First-principles data

compound	system	method	remark	nuclear quadrupole coupling constant C_Q of ¹⁷O [MHz]
amorphous phase of In-Ga-Zn-O with 1:1:4 cation stoichiometry	O atom (bonded to 1 Ga and 2 Zn; 3.56 Å from the defect) at an O vacancy holding one H (charge -1; as H on metal; the missing O was bonded to 1 Ga and 2 Zn; nearest metals Ga at 1.9 Å, Zn at 2.0 Å, Zn at 2.5 Å, Zn at 3.5 Å and Zn at 3.6 Å)	LAK on r2SCAN geometries	such values missed their lab check; a learned potential made the glass; metals trap two of the electrons, and in HSE06 such forms are almost never as stable as charge +1; includes a lasting rearrangement of the glass	3.53